r2SCAN+rVV10 gives a neutral Ni-site vacancy in Rb2Co2NiS4 in No. 69 (36-atom cell, from the pure elements) a formation energy E_f of 1.7 eV. DFT-PBEsol predicts that a neutral Ti-on-Mo antisite in Ti3Mo2Al in P4/mmm (24-atom cell, from the pure elements) has a formation energy E_f of 0.2 eV. DFT (r2SCAN) predicts that a neutral Mg-site vacancy (site 2 of 2) in MgZnO2 in No. 113 (32-atom cell, from the pure elements) has a formation energy E_f of 8.5 eV. optB88-vdW predicts that neutral antisite Ir on the Ge sublattice (site 3 of 3) in La2Ir3RhGe4 in No. 115 (30-atom cell, from the pure elements) (remark: doubtful: it includes the strain energy of another functional's geometry) has a formation energy E_f of 1.6 eV. rVV10 predicts that a neutral Se-site vacancy (site 5 of 6) in InGa7Te2Se6 in No. 1 (32-atom cell, from the pure elements) has a formation energy E_f of 2.7 eV. DFT-PBEsol gives a neutral Te-site vacancy (site 2 of 2) in Y4AsTe3 in No. 65 (32-atom cell, from the pure elements) a formation energy E_f of 3.5 eV. DFT-PBEsol gives a neutral Pd vacancy in PdBiS in P213 (24-atom cell, from the pure elements) a formation energy E_f of 1.1 eV. PET-OMat-S (machine-learned potential) gives a neutral In vacancy (site 3 of 4) in In7As5Sb2 in Immm (28-atom cell, from the pure elements) a formation energy E_f of 1.2 eV. DFT-PBEsol gives a neutral O vacancy (site 1 of 3) in Sr2CaNbO6 in P21/c (40-atom cell, from the pure elements) a formation energy E_f of -0.5 eV. DFT (LDA) gives a neutral Ga-site vacancy (site 3 of 4) in Ga2PSb in No. 1 (32-atom cell, from the pure elements) (remark: doubtful: it includes the strain energy of another functional's geometry) a formation energy E_f of 2.3 eV. r2SCAN+D3(BJ) gives a neutral S-site vacancy (site 5 of 5) in Mg2Zn4S5Se in No. 8 (36-atom cell, from the pure elements) a formation energy E_f of 4.2 eV. PET-OMat-S (machine-learned potential) predicts that the neutral La self-interstitial in La3Pt4Ge2Si2 in No. 71 (33-atom cell, from the pure elements) has a formation energy E_f of 2.9 eV.